Computed values

MoSeTe, 2D slab, 2L, parallel, top-layer Te over bottom-layer Se
functional: HSE06 hybrid DFT
calculated lowest direct bandgap: 1.333 eV

InSe, sheet, two layers, turned 180°, Se over a hollow
functional: PBE+D3(BJ)
calculated lowest direct bandgap: 1.102 eV

SSeW, 2D slab, bilayer, 180° twist, Se on top of W
functional: PBE+D3(BJ)
calculated lowest direct bandgap: 1.197 eV

PbSe, sheet, two layers, parallel, Pb over a hollow
functional: HSE06 hybrid DFT
calculated lowest direct bandgap: 0.744 eV

InGaS2, sheet, two layers, turned 180°, S over Ga
functional: HSE06@PBE
calculated lowest direct bandgap: 2.287 eV

SSb2SeTe, 2D slab, bilayer, 180° twist, Te on top of Sb
functional: HSE03
calculated lowest direct bandgap: 0.566 eV

I2Pb, 2D slab, bilayer, 180° twist, I above subsurface I
functional: revPBE+D3
calculated lowest direct bandgap: 2.586 eV

GeC, sheet, two layers, parallel, C over Ge
functional: DFT-LDA
calculated lowest direct bandgap: 1.545 eV